DFT results

harmonic transition-state theory on r2SCAN+rVV10//rev-vdW-DF2 predicts that the reaction SiHCH3* → SiCH3* + H* on Co/Si-terminated CoSi2(110) (remark: the same calculation in rev-vdW-DF2 missed its lab check on barriers) has a log10 of the rate constant of the forward reaction in s⁻¹ at 200 °C of 12.6, a log10 of the rate constant of the forward reaction in s⁻¹ at 300 °C of 12.8, a log10 of the rate constant of the forward reaction in s⁻¹ at 400 °C of 12.9 and a log10 of the reverse reaction rate per site in s⁻¹ at unit coverages and 300 °C of 8.0.
HSE06 hybrid DFT gives O vacancy decorated with 2 F atoms near the amorphous Al2O3/amorphous InGaZnO4 interface (d_int = 1.6 Å (in a-InGaZnO4, from interface #2)) (remark: one site in one model; includes a wider rearrangement of the stack; a lower structure may be missing; not checked against measurements) a binding energy against dissociation into 2 free F atoms (positive = bound), at EF = EV of amorphous InGaZnO4 of 3.08 eV, an energy required to remove 2 F as free atoms, with EF at the mid-gap of amorphous InGaZnO4 of 5.70 eV and a total energy gain from adding 2 free F atoms, with the Fermi level at the bottom of the conduction band of amorphous InGaZnO4 of 8.33 eV.